Relaxed structures from a DFT study of interstitial H near the interface of Si3N4 on Si(111)

They can include metastable forms and reference structures, such as a clean host or a free molecule. Learned potentials proposed many of the starting structures, and made any amorphous part.

A periodic cell (H26N83Si172, charge +1), relaxed in r2SCAN:
281
Lattice="11.5491 0 0 0 13.3358 0 -0.9832 0.6514 26.3475" pbc="T T T"
Si 1.618 3.383 0.506
Si 7.422 6.539 0.466
Si 11.151 6.741 0.64
Si 3.613 6.938 0.568
Si 11.225 0.313 0.736
Si 5.277 3.614 0.703
Si 1.798 10.202 0.659
Si 5.681 10.221 0.714
Si 3.495 0.198 0.777
Si 9.307 10.259 0.934
Si 9.338 3.372 1.032
Si 7.493 0.196 1.145
Si 1.661 5.689 1.223
Si 11.319 9.062 1.311
Si 7.468 8.873 1.398
Si 5.438 5.772 1.534
Si 3.685 9.109 1.462
Si 1.577 12.41 1.503
Si 3.495 2.393 1.584
Si 7.248 2.483 1.627
Si 9.293 5.663 1.612
Si 5.468 12.419 1.552
Si 11.33 2.411 1.733
Si 9.431 12.437 1.815
Si 1.673 5.696 3.702
Si 7.445 8.993 3.802
Si 11.323 9.029 3.755
Si 3.636 9.063 3.822
Si 3.558 2.397 3.928
Si 5.51 5.758 3.898
Si 1.632 12.404 3.874
Si 5.485 12.418 3.893
Si 7.379 2.424 3.962
Si 11.305 2.385 4.041
Si 9.345 5.717 3.954
Si 9.422 12.4 4.093
Si 1.695 7.916 4.55
Si 9.39 7.958 4.633
Si 3.572 11.28 4.619
Si 7.418 11.258 4.612
Si 5.48 1.291 4.726
Si 3.571 4.625 4.651
Si 7.408 4.63 4.729
Si 11.312 4.632 4.667
Si 5.521 7.964 4.686
Si 11.331 11.229 4.704
Si 1.671 1.264 4.758
Si 9.326 1.312 4.761
Si 1.692 7.917 6.943
Si -0.259 4.615 7.031
Si 3.587 4.609 7.035
Si 9.375 7.948 6.996
Si 5.513 7.964 7.037
Si -0.235 11.279 7.04
Si 3.59 11.282 6.962
Si 7.41 11.284 6.985
Si 1.677 1.277 7.101
Si 5.509 1.294 7.073
Si 9.334 1.29 7.108
Si 7.438 4.625 7.07
Si 1.689 10.151 7.726
Si 9.349 10.182 7.72
Si -0.238 6.833 7.766
Si 3.602 6.817 7.81
Si 7.432 6.85 7.802
Si 5.495 10.192 7.807
Si 3.607 13.474 7.81
Si 1.651 3.517 7.856
Si 5.527 3.517 7.873
Si 9.354 3.505 7.874
Si -0.266 13.521 7.852
Si 7.402 13.495 7.877
Si 1.688 10.183 10.047
Si 9.348 10.182 10.041
Si -0.234 6.822 10.112
Si 7.413 6.836 10.149
Si 3.629 13.465 10.141
Si 1.643 3.523 10.231
Si 9.342 3.483 10.249
Si 3.624 6.791 10.176
Si 5.494 10.193 10.17
Si -0.26 13.555 10.22
Si 5.565 3.515 10.257
Si 7.397 13.488 10.27
Si -0.255 9.081 10.717
Si 3.606 2.362 10.834
Si 3.556 9.029 10.841
Si 7.442 9.071 10.845
Si 9.352 5.744 10.874
Si 1.689 12.398 10.88
Si 9.368 12.369 10.887
Si 1.681 5.759 11.012
Si -0.282 2.446 11.12
Si 5.545 5.729 11.112
Si 5.47 12.365 11.122
Si 7.442 2.353 11.171
Si -0.28 9.084 13.003
Si 3.599 2.354 13.127
Si 9.351 5.812 13.191
Si 3.474 9.052 13.152
Si 7.395 9.088 13.162
Si 9.377 12.347 13.208
Si 1.668 12.456 13.214
Si 1.775 5.81 13.399
Si -0.3 2.578 13.55
Si 7.464 2.313 13.645
Si 5.588 5.739 13.555
Si 5.4 12.321 13.561
Si 9.361 8.053 13.876
Si -0.202 11.256 13.885
Si 1.657 1.369 14.026
Si 5.431 8.094 14
Si 7.449 11.251 14.032
Si 3.638 4.482 14.084
Si 1.528 8.066 14.074
Si -0.253 5.039 14.194
Si 3.385 11.129 14.174
Si 9.533 1.074 14.285
Si 5.309 1.216 14.334
Si 7.627 4.666 14.336
H 7.634 11.046 15.503
N 9.677 8.23 15.595
N 5.382 8.695 15.625
N 0.148 11.225 15.626
N 1.938 1.458 15.738
N 3.523 3.878 15.688
H 7.085 2.155 15.785
N -0.545 5.877 15.812
N 1.037 8.434 15.8
N 2.997 10.46 15.816
N 9.849 13.591 15.845
N 8.078 4.827 16.036
H 9.368 9.124 15.968
N 4.766 1.232 16.068
H 6.138 8.355 16.216
Si 3.328 2.242 16.31
Si -0.425 7.619 16.308
Si 1.328 10.11 16.321
H 1.528 0.772 16.376
H -0.32 3.168 16.624
Si 9.711 5.016 16.62
Si 4.298 9.573 16.622
Si -0.583 12.405 16.649
N 7.145 2.258 16.798
N 10.257 3.388 16.812
Si 8.762 13.362 17.179
Si 7.091 3.95 17.254
Si 4.017 4.397 17.272
N 7.039 13.017 17.26
Si 5.938 1.156 17.365
N 5.619 4.626 17.516
H 3.217 7.634 17.503
H 8.174 7.84 17.528
N 9.668 11.91 17.649
H 3.514 12.437 17.575
H 1.981 5.429 17.666
N 5.216 10.572 17.672
N 0.646 13.058 17.73
N 3.651 8.509 17.79
N 3.247 2.874 17.892
N 2.922 5.529 18.032
N 10.838 8.158 18.047
N 0.996 10.403 18.026
Si 6.609 11.507 18.024
H 0.312 0.566 18.192
Si 9.632 2.72 18.248
N 9.588 5.802 18.154
N 9.383 1.046 18.412
Si 9.275 7.427 18.388
N 7.849 10.362 18.519
N 3.22 12.167 18.509
N 8.164 3.613 18.631
Si 1.554 11.942 18.707
H 10.195 5.408 18.865
N 5.132 1.434 19.014
Si 0.086 9.34 19.035
H 0.175 3.496 19.1
Si 9.242 11.22 19.119
Si 4.452 11.155 19.167
Si 4.434 8.376 19.292
Si 3.757 2.551 19.448
N -0.598 2.909 19.386
N 6.128 8.118 19.365
H 7.341 1.087 19.546
N 5.888 12.064 19.479
Si 3.076 5.571 19.738
Si 7.344 9.26 19.669
Si 8.703 0.673 19.925
H 1.656 1.66 19.926
N 8.477 7.78 19.985
N 10.342 10.168 20.001
N 3.708 7.118 20.144
Si 7.781 4.175 20.161
Si 5.582 13.582 20.163
N 4.055 4.155 20.274
N 6.602 5.415 20.29
N 4.125 9.812 20.26
N 8.598 12.335 20.296
N 1.176 8.998 20.361
N 1.508 11.971 20.445
N 2.438 1.972 20.497
N 1.518 6.104 20.526
Si 6.833 7.016 20.455
Si 2.202 7.684 20.821
H 9.087 7.881 20.8
N 9.272 4.509 20.937
Si 10.38 3.162 20.952
N 9.187 1.819 21.144
N 6.767 3.232 21.227
Si 5.5 4.409 21.216
N 7.207 9.946 21.209
N 4.371 12.964 21.267
Si 1.36 10.492 21.366
N 6.585 0.639 21.563
Si 2.771 12.508 21.622
Si 7.727 11.574 21.695
N 0.308 3.91 21.779
Si 10.203 10.149 21.767
Si 0.655 5.564 21.882
Si 7.618 1.957 21.957
Si 3.77 9.643 22.027
N 6.547 7.365 22.134
Si 2.079 1.947 22.207
N 2.74 10.927 22.339
N 2.736 8.244 22.371
Si 9.415 5.023 22.521
N 10.689 6.216 22.484
Si 6.608 8.988 22.538
N 0.139 10.456 22.512
N 9.111 11.204 22.596
Si 5.489 13.141 22.569
N 9.582 8.727 22.75
N 2.426 13.668 22.78
N 5.183 4.997 22.864
N 6.522 11.89 23.007
N 5.079 9.543 23.065
N 0.601 1.92 23.193
N 3.333 2.696 23.247
H 2.55 5.428 23.165
N 8.038 5.488 23.326
N 1.644 5.877 23.293
Si 6.448 6.128 23.366
Si 0.101 3.522 23.488
N 9.957 3.659 23.467
Si 10.512 7.529 23.538
N 7.821 1.905 23.657
Si 1.979 7.54 23.761
Si 8.896 9.968 23.788
Si 3.304 1.077 24.033
Si 4.395 3.858 23.997
N 4.969 13.913 24.012
N 0.425 8.221 24.097
N 7.29 9.543 24.082
Si 5.935 10.657 24.069
Si 0.195 9.97 24.168
Si 6.364 1.531 24.554
Si 9.127 2.648 24.591
Si 0.593 1.708 24.902
N 5.601 2.986 24.868
N 10.173 10.164 24.898
Si 8.275 5.611 25.014
H 3.885 8.01 24.962
H 2.037 11.196 24.966
N 9.805 6.722 25.144
N 0.643 3.493 25.169
H 6.271 3.656 25.238
H 10.543 6.003 25.201
N 6.75 6.483 25.152
N 2.954 7.656 25.167
H 4.939 12.261 25.213
H 3.397 5.593 25.314
N 1.138 10.838 25.266
N 2.167 0.997 25.388
N 10.355 1.467 25.354
N 3.883 4.706 25.387
H 10.137 11.067 25.355
N 5.047 11.258 25.374
N 8.508 3.996 25.622
H 7.679 13.339 25.603
H 8.154 11.289 25.839
N 7.085 0.782 25.861

A periodic cell (H26N83Si172, charge +1), relaxed in r2SCAN:
281
Lattice="11.5491 0 0 0 13.3358 0 -0.9832 0.6514 26.3475" pbc="T T T"
Si 1.599 3.391 0.499
Si 7.396 6.506 0.489
Si 11.128 6.699 0.47
Si 3.586 6.924 0.572
Si 11.214 0.32 0.735
Si 5.261 3.597 0.71
Si 1.769 10.195 0.663
Si 5.637 10.204 0.748
Si 3.482 0.194 0.778
Si 9.3 10.241 0.939
Si 9.323 3.397 1.006
Si 7.482 0.187 1.15
Si 1.621 5.689 1.187
Si 11.303 9.007 1.287
Si 7.444 8.867 1.409
Si 5.408 5.758 1.539
Si 3.649 9.093 1.473
Si 1.562 12.406 1.499
Si 3.469 2.388 1.583
Si 7.243 2.479 1.614
Si 9.309 5.675 1.598
Si 5.453 12.415 1.556
Si 11.306 2.42 1.722
Si 9.424 12.427 1.808
Si 1.655 5.695 3.673
Si 11.312 9.021 3.734
Si 7.435 8.987 3.813
Si 3.619 9.058 3.831
Si 3.545 2.394 3.925
Si 9.341 5.719 3.938
Si 5.497 5.751 3.9
Si 1.62 12.402 3.871
Si 5.475 12.417 3.897
Si 7.373 2.424 3.951
Si 11.293 2.386 4.031
Si 9.416 12.394 4.088
Si 1.677 7.906 4.546
Si 3.55 4.625 4.64
Si 9.386 7.953 4.63
Si 3.56 11.278 4.618
Si 7.41 11.256 4.609
Si 5.472 1.293 4.719
Si 7.405 4.63 4.718
Si 11.304 4.633 4.659
Si 5.508 7.958 4.686
Si 11.322 11.217 4.694
Si 1.657 1.262 4.752
Si 9.318 1.309 4.753
Si 1.683 7.911 6.939
Si 3.578 4.604 7.026
Si 11.284 4.611 7.024
Si 9.37 7.943 6.993
Si 5.506 7.958 7.037
Si -0.241 11.272 7.032
Si 3.583 11.279 6.961
Si 7.404 11.279 6.983
Si 1.669 1.274 7.096
Si 5.503 1.291 7.066
Si 9.328 1.285 7.101
Si 7.433 4.62 7.061
Si 1.682 10.145 7.722
Si 9.344 10.176 7.716
Si -0.245 6.827 7.765
Si 3.593 6.811 7.806
Si 7.426 6.844 7.798
Si 5.489 10.188 7.803
Si -0.272 13.514 7.846
Si 3.601 13.472 7.805
Si 1.645 3.513 7.853
Si 5.521 3.515 7.864
Si 9.348 3.501 7.868
Si 7.396 13.491 7.871
Si 1.685 10.177 10.043
Si 9.345 10.176 10.038
Si -0.238 6.814 10.111
Si 7.41 6.829 10.145
Si 3.626 13.462 10.136
Si 1.64 3.517 10.227
Si 5.562 3.509 10.249
Si 9.339 3.477 10.244
Si 3.62 6.784 10.174
Si 5.491 10.187 10.166
Si -0.263 13.548 10.216
Si 7.394 13.482 10.264
Si -0.258 9.074 10.713
Si 3.605 2.358 10.832
Si 3.553 9.023 10.836
Si 7.439 9.064 10.842
Si 9.349 5.737 10.873
Si 1.687 12.393 10.875
Si 9.365 12.363 10.882
Si 1.678 5.752 11.012
Si -0.285 2.44 11.115
Si 5.542 5.721 11.109
Si 5.468 12.359 11.116
Si 7.438 2.348 11.166
Si -0.279 9.076 13
Si 3.602 2.349 13.128
Si 3.477 9.044 13.148
Si 9.351 5.805 13.191
Si 7.396 9.08 13.16
Si 9.379 12.34 13.203
Si 1.671 12.45 13.21
Si 1.776 5.802 13.4
Si -0.298 2.572 13.546
Si 7.465 2.306 13.642
Si 5.59 5.731 13.553
Si 5.401 12.314 13.556
Si 9.362 8.046 13.875
Si -0.199 11.249 13.877
Si 1.66 1.364 14.024
Si 5.432 8.084 13.997
Si 7.449 11.244 14.026
Si 3.641 4.475 14.09
Si 1.53 8.059 14.069
Si -0.254 5.033 14.195
Si 3.389 11.122 14.169
Si 9.534 1.068 14.277
Si 5.311 1.207 14.335
Si 7.629 4.657 14.338
H 7.633 11.039 15.497
N 9.679 8.225 15.596
N 5.38 8.68 15.626
N 0.153 11.22 15.619
N 1.943 1.454 15.736
N 3.533 3.872 15.696
H 7.082 2.15 15.787
N -0.545 5.874 15.815
N 1.041 8.429 15.797
N 3.003 10.454 15.816
N 9.854 13.589 15.841
N 8.082 4.815 16.039
H 9.376 9.124 15.963
N 4.77 1.22 16.073
H 6.13 8.328 16.218
Si 3.335 2.234 16.312
Si -0.42 7.614 16.303
Si 1.331 10.106 16.315
H 1.536 0.765 16.373
H -0.309 3.17 16.631
Si 9.714 5.011 16.624
Si 4.3 9.563 16.62
Si -0.577 12.402 16.638
N 7.148 2.249 16.8
N 10.269 3.388 16.826
Si 8.769 13.359 17.174
Si 7.098 3.941 17.26
Si 4.025 4.386 17.282
N 7.045 13.009 17.267
Si 5.942 1.147 17.369
N 5.627 4.618 17.53
H 3.212 7.63 17.507
H 8.187 7.853 17.534
N 9.675 11.903 17.636
H 3.528 12.422 17.575
H 1.987 5.42 17.669
N 5.224 10.558 17.673
N 0.654 13.053 17.723
N 3.654 8.501 17.794
N 3.259 2.859 17.897
N 2.925 5.515 18.042
N 10.847 8.151 18.045
N 1.002 10.4 18.021
Si 6.616 11.496 18.022
H 0.328 0.565 18.182
N 9.58 5.797 18.158
Si 9.646 2.717 18.259
N 9.396 1.043 18.408
Si 9.286 7.423 18.387
N 7.857 10.351 18.511
N 3.23 12.155 18.509
N 8.17 3.599 18.638
Si 1.56 11.94 18.7
H 10.139 5.382 18.896
N 5.143 1.42 19.03
Si 0.095 9.335 19.03
H 0.164 3.515 19.127
Si 9.254 11.21 19.103
Si 4.458 11.138 19.164
Si 4.435 8.357 19.295
N -0.595 2.907 19.407
N 6.132 8.1 19.361
H 7.35 1.074 19.55
Si 3.759 2.536 19.456
N 5.896 12.042 19.487
Si 3.068 5.56 19.749
Si 7.353 9.243 19.653
Si 8.721 0.668 19.918
H 1.628 1.72 19.921
N 8.482 7.773 19.989
N 10.345 10.16 19.992
Si 7.78 4.143 20.174
N 3.706 7.109 20.154
Si 5.606 13.562 20.168
N 4.054 4.142 20.281
N 6.608 5.388 20.309
N 4.137 9.796 20.269
N 8.617 12.327 20.271
Si 6.842 6.99 20.444
N 1.181 9.004 20.36
N 1.515 11.977 20.438
N 2.433 1.956 20.497
N 1.509 6.105 20.529
Si 2.193 7.679 20.823
H 9.091 7.868 20.808
N 9.264 4.501 20.946
Si 10.383 3.162 20.98
N 9.195 1.805 21.148
N 6.751 3.183 21.226
Si 5.497 4.384 21.226
N 7.184 9.966 21.187
N 4.388 12.979 21.279
Si 1.354 10.504 21.363
N 6.661 0.542 21.579
Si 2.776 12.52 21.615
Si 7.7 11.623 21.665
N 0.314 3.922 21.783
Si 10.203 10.139 21.755
Si 0.636 5.583 21.894
Si 7.637 1.931 21.97
Si 3.738 9.629 22.022
N 6.529 7.363 22.119
Si 2.071 1.949 22.21
N 2.744 10.935 22.332
N 2.719 8.243 22.376
Si 6.545 8.992 22.438
Si 9.416 5.041 22.525
N 10.678 6.237 22.498
N 0.132 10.479 22.507
N 9.07 11.203 22.573
Si 5.494 13.129 22.59
N 9.598 8.742 22.757
N 2.427 13.668 22.779
N 5.18 4.989 22.865
N 6.497 11.839 23.032
H 2.556 5.462 23.133
N 5.057 9.512 23.075
N 0.597 1.927 23.189
N 3.334 2.693 23.244
N 8.04 5.522 23.32
N 1.643 5.887 23.291
N 9.952 3.651 23.439
Si 6.441 6.117 23.37
Si 0.099 3.534 23.494
Si 10.473 7.501 23.639
N 7.823 1.909 23.668
Si 1.955 7.545 23.777
Si 8.948 9.991 23.769
Si 3.3 1.079 24.034
Si 4.386 3.856 24.003
N 4.975 13.923 24.011
N 0.414 8.238 24.117
N 7.281 9.523 24.091
Si 5.834 10.665 24.07
Si 0.202 9.978 24.167
Si 6.366 1.546 24.564
Si 9.121 2.692 24.598
H 7.211 8.708 24.717
Si 0.587 1.715 24.901
N 5.609 3.003 24.868
N 10.178 10.218 24.897
Si 8.343 5.728 25.002
H 3.906 7.882 24.973
H 2.039 11.211 24.988
N 6.729 6.542 25.129
N 9.66 6.916 25.118
N 0.641 3.491 25.166
H 6.291 3.677 25.214
N 2.938 7.655 25.175
H 3.288 5.523 25.33
N 1.136 10.851 25.27
H 10.146 11.126 25.343
H 4.963 12.262 25.271
N 2.164 0.996 25.385
N 10.343 1.483 25.354
N 3.862 4.69 25.392
N 4.979 11.244 25.385
N 8.507 4.062 25.6
H 7.704 13.364 25.608
H 8.119 11.262 25.839
N 7.068 0.773 25.864

A periodic cell (H26N83Si172, charge -1), relaxed in r2SCAN:
281
Lattice="11.5491 0 0 0 13.3358 0 -0.9832 0.6514 26.3475" pbc="T T T"
Si 11.141 6.66 0.418
Si 1.606 3.364 0.491
Si 7.43 6.474 0.458
Si 3.615 6.905 0.561
Si 11.215 0.267 0.721
Si 5.273 3.571 0.694
Si 1.821 10.134 0.659
Si 5.712 10.19 0.697
Si 3.487 0.161 0.762
Si 9.347 3.362 0.99
Si 7.491 0.152 1.139
Si 9.341 10.104 1.12
Si 1.636 5.668 1.162
Si 11.366 8.927 1.322
Si 5.44 5.731 1.52
Si 7.444 8.792 1.453
Si 3.717 9.07 1.471
Si 1.574 12.356 1.479
Si 5.464 12.381 1.54
Si 3.482 2.356 1.566
Si 7.262 2.45 1.599
Si 9.336 5.642 1.584
Si 11.318 2.37 1.713
Si 9.427 12.366 1.797
Si 1.67 5.671 3.655
Si 7.415 8.945 3.834
Si 3.641 9.032 3.829
Si 11.344 8.973 3.755
Si 3.556 2.367 3.911
Si 7.386 2.401 3.937
Si 5.509 5.726 3.885
Si 9.354 5.693 3.921
Si 1.631 12.372 3.854
Si 5.486 12.389 3.882
Si 11.304 2.36 4.021
Si 9.425 12.375 4.079
Si 3.563 4.599 4.629
Si 11.318 4.609 4.649
Si 1.706 7.872 4.561
Si 9.391 7.925 4.628
Si 7.419 11.227 4.606
Si 3.572 11.254 4.613
Si 1.669 1.234 4.741
Si 5.485 1.267 4.707
Si 7.418 4.607 4.709
Si 5.506 7.92 4.716
Si 11.332 11.189 4.684
Si 9.328 1.287 4.753
Si 1.702 7.887 6.948
Si -0.254 4.593 7.015
Si 3.588 4.584 7.019
Si 9.379 7.922 6.989
Si -0.231 11.253 7.023
Si 3.594 11.261 6.957
Si 7.412 11.262 6.979
Si 1.679 1.254 7.087
Si 5.514 1.272 7.056
Si 9.338 1.268 7.099
Si 7.444 4.601 7.053
Si 5.508 7.931 7.058
Si 1.693 10.127 7.722
Si 9.353 10.158 7.713
Si 1.654 3.494 7.848
Si -0.235 6.808 7.764
Si 3.601 6.783 7.827
Si 7.438 6.823 7.803
Si 5.497 10.169 7.807
Si -0.262 13.496 7.843
Si 3.612 13.455 7.802
Si 5.532 3.496 7.86
Si 9.36 3.485 7.867
Si 7.405 13.473 7.872
Si 1.695 10.166 10.043
Si 9.355 10.165 10.034
Si -0.23 6.804 10.111
Si 7.421 6.815 10.149
Si 3.635 13.452 10.134
Si 1.647 3.506 10.224
Si 5.572 3.498 10.248
Si 9.349 3.467 10.244
Si 3.627 6.767 10.189
Si 5.498 10.177 10.169
Si -0.253 13.537 10.213
Si 7.402 13.473 10.265
Si -0.248 9.065 10.717
Si 3.612 2.349 10.832
Si 3.561 9.011 10.845
Si 7.449 9.053 10.843
Si 9.36 5.726 10.882
Si 1.697 12.383 10.878
Si 9.375 12.352 10.884
Si 1.681 5.74 11.02
Si -0.276 2.43 11.119
Si 5.554 5.71 11.118
Si 5.476 12.35 11.122
Si 7.449 2.339 11.17
Si -0.27 9.079 13.003
Si 3.605 2.35 13.127
Si 9.36 5.808 13.199
Si 3.481 9.041 13.157
Si 7.404 9.08 13.16
Si 9.388 12.341 13.205
Si 1.68 12.448 13.213
Si 1.775 5.805 13.406
Si 7.475 2.308 13.647
Si -0.293 2.573 13.552
Si 5.601 5.73 13.561
Si 5.406 12.315 13.561
Si 9.371 8.053 13.881
Si -0.19 11.251 13.887
Si 1.665 1.363 14.029
Si 5.441 8.087 14.006
Si 7.457 11.245 14.025
Si 3.643 4.481 14.085
Si 1.532 8.062 14.084
Si -0.251 5.04 14.215
Si 3.393 11.118 14.181
Si 9.542 1.067 14.286
Si 5.315 1.214 14.333
Si 7.642 4.662 14.352
H 7.646 11.036 15.492
N 9.686 8.234 15.594
N 5.394 8.688 15.628
N 0.166 11.226 15.621
N 1.949 1.453 15.737
N 3.522 3.884 15.687
H 7.074 2.181 15.782
N -0.542 5.881 15.824
N 1.041 8.432 15.8
N 3.008 10.447 15.815
N 9.861 13.588 15.837
N 8.094 4.827 16.046
H 9.344 9.106 15.987
N 4.772 1.237 16.058
H 6.14 8.335 16.224
Si 3.336 2.248 16.312
Si -0.422 7.626 16.33
Si 1.336 10.106 16.333
H 1.529 0.781 16.386
Si 4.312 9.567 16.635
H -0.297 3.185 16.668
Si 9.724 5.02 16.65
Si -0.572 12.4 16.652
N 7.141 2.272 16.795
N 10.274 3.393 16.834
N 7.045 13.018 17.244
Si 8.771 13.356 17.175
Si 7.096 3.957 17.268
Si 4.015 4.408 17.277
Si 5.945 1.158 17.362
N 5.621 4.64 17.496
H 3.236 7.627 17.523
H 8.22 7.832 17.545
N 9.672 11.904 17.63
H 3.509 12.42 17.568
H 1.979 5.434 17.682
N 5.224 10.581 17.664
N 0.653 13.058 17.734
N 3.676 8.501 17.799
N 3.247 2.885 17.886
N 2.922 5.537 18.04
N 0.997 10.4 18.024
Si 6.621 11.507 18.028
N 10.854 8.155 18.051
H 0.299 0.55 18.208
N 9.609 5.8 18.18
Si 9.641 2.725 18.271
N 9.386 1.052 18.398
Si 9.299 7.424 18.44
N 7.856 10.354 18.496
N 3.219 12.155 18.504
N 8.166 3.621 18.64
Si 1.555 11.932 18.72
H 10.127 5.361 18.933
N 5.125 1.444 18.988
Si 0.079 9.35 19.059
Si 9.258 11.208 19.112
H 0.164 3.505 19.151
Si 4.457 11.153 19.171
Si 4.457 8.373 19.313
Si 3.754 2.562 19.448
N -0.601 2.9 19.419
N 6.146 8.108 19.376
H 7.331 1.12 19.512
N 5.886 12.076 19.468
Si 7.371 9.247 19.66
Si 3.071 5.581 19.755
Si 8.682 0.683 19.904
H 1.657 1.664 19.907
N 8.507 7.784 20.012
N 10.348 10.176 19.994
Si 5.568 13.596 20.142
Si 7.797 4.196 20.178
N 3.711 7.122 20.156
N 8.557 12.349 20.22
N 4.067 4.162 20.267
N 6.614 5.435 20.295
N 4.148 9.814 20.26
N 1.192 9.002 20.357
N 1.507 11.958 20.45
N 2.433 1.987 20.48
N 1.524 6.103 20.548
Si 6.869 7.033 20.494
Si 2.201 7.69 20.842
N 9.294 4.522 20.937
H 9.09 7.941 20.884
Si 10.378 3.15 21
N 9.168 1.812 21.133
N 6.778 3.255 21.232
Si 5.51 4.428 21.217
N 7.248 9.947 21.184
N 4.347 12.993 21.229
Si 1.351 10.478 21.394
N 6.553 0.68 21.531
Si 7.729 11.574 21.629
Si 2.766 12.5 21.616
N 0.36 3.885 21.785
Si 10.154 10.038 21.827
Si 0.676 5.556 21.928
Si 7.608 1.962 21.953
Si 3.815 9.629 22.042
Si 2.055 1.965 22.194
N 6.609 7.381 22.17
N 2.769 10.921 22.333
N 2.738 8.259 22.387
Si 9.43 5.018 22.536
N 9.617 8.596 22.526
N 0.127 10.446 22.52
N 9.15 11.279 22.488
Si 5.468 13.166 22.532
N -0.813 6.131 22.596
Si 6.788 9.01 22.591
N 2.417 13.676 22.756
N 5.178 5.01 22.86
N 6.478 11.898 22.916
N 5.157 9.5 23.044
H 2.665 5.562 23.058
N 0.588 1.898 23.192
N 3.319 2.7 23.235
N 8.044 5.465 23.325
N 1.724 5.886 23.285
N 9.941 3.568 23.387
Si 6.467 6.126 23.382
Si 0.089 3.507 23.487
Si 10.423 7.535 23.562
N 7.803 1.885 23.654
Si 1.945 7.558 23.777
Si 3.288 1.077 24.012
Si 4.381 3.863 23.983
Si 5.93 10.671 24.026
N 4.954 13.916 23.992
N 0.39 8.211 24.125
N 7.383 9.714 24.084
Si 8.772 10.775 24.077
Si 0.175 9.953 24.161
Si 6.346 1.528 24.547
Si 9.113 2.644 24.577
H 8.406 12.077 24.671
N 5.606 3 24.847
Si 0.578 1.687 24.893
N 10.2 10.297 24.889
Si 8.359 5.699 24.994
H 3.893 7.969 24.955
H 2.133 10.991 25.007
N 9.662 6.885 25.102
N 0.622 3.47 25.163
H 6.299 3.674 25.17
N 6.73 6.446 25.153
N 2.945 7.673 25.174
H 4.892 12.25 25.205
H 3.282 5.508 25.327
N 1.187 10.756 25.279
N 2.161 0.985 25.377
N 10.344 1.444 25.352
N 3.853 4.673 25.389
N 5.042 11.251 25.356
N 8.545 4.021 25.592
H 10.353 11.049 25.555
H 7.65 13.324 25.567
N 7.06 0.765 25.854
H 8.062 10.997 26.058
